compound	system	theory	remark	atomic binding energy to the surface, referenced to the atom in vacuum (positive if bound) [eV]
single Rh adatom on α-cristobalite SiO2(101) with 4.9 F per nm²	before reaction with the surface	HSE06+D3(BJ)//r2SCAN+rVV10	the same calculation in r2SCAN+rVV10 missed its lab check; an atom lies within the surface	0.54
a single Zn adatom on Si(111), with one H on each top Si atom	unreacted with the surface	HSE06+D3(BJ)//r2SCAN+rVV10	the same calculation in r2SCAN+rVV10 missed its lab check	0.25